Y$_3$Pd$_3$Al$_8$ in C2/m, monoclinic was studied in DFT-r2SCAN, where its modulus of rigidity equals 52.9 GPa, its Young's modulus E equals 136 GPa, its Poisson's coefficient ν equals 0.28, its calculated density equals 5.17 g/cm^3, its bulk modulus equals 103 GPa and its universal anisotropy index A^U equals 0.96.

Within r²SCAN+rVV10, defect chalcopyrite ZnIn$_2$Se$_4$ is found to have an energy separation between the two highest valence bands of 0.00 eV.

CuAu$_4$Si in P4/mmm, tetragonal was studied in DFT-r2SCAN, where its (ρλ)_max (worst transport axis) equals 10.8 ×10⁻¹⁶ Ω m².

Within r²SCAN+U, ZnMo$_2$O$_4$ in Fd$\bar{3}$m, cubic is found to have a magnitude of C$_Q$(Mo) of 0.451 MHz, a highest pure quadrupole resonance frequency of molybdenum of 0.132 MHz, an electric field gradient V$_{zz}$ at O of 3.00 ×10²¹ V/m², a (V$_{xx}$ − V$_{yy}$)/V$_{zz}$ at the O site of 0.05, a magnitude of C$_Q$(O) of 1.86 MHz and a highest pure quadrupole resonance frequency of oxygen of 0.557 MHz.

Within DFT-r2SCAN, VW4Mo3 in Immm is found to have a formation enthalpy of -0.06 eV atom⁻¹.

Within DFT-r2SCAN, Rb3IrO4 in I4/mmm is found to have an average electron effective mass of 2.20 m_0.

CaNi$_2$Al$_{10}$ in Cmcm, orthorhombic was studied in DFT-r2SCAN, where its hyperbolic spectral bandwidth Δ(ħω) equals 0.00 eV and its average interband contribution to Im(ε) in the 800–2500 nm range equals 71.

Within DFT-r2SCAN, ZrTiCS in P$\bar{3}$m1, trigonal is found to have a 4d-projected electron count per Zr site in the occupied bands of 3.0, an occupied Zr 4d band center relative to the Fermi level of -3.79 eV, a 3d-projected electron count per Ti site in the occupied bands of 2.8, an occupied Ti 3d band center relative to the Fermi level of -2.97 eV, a 2p-projected electron count per C site in the occupied bands of 3.4 and an occupied C 2p band center relative to the Fermi level of -3.53 eV.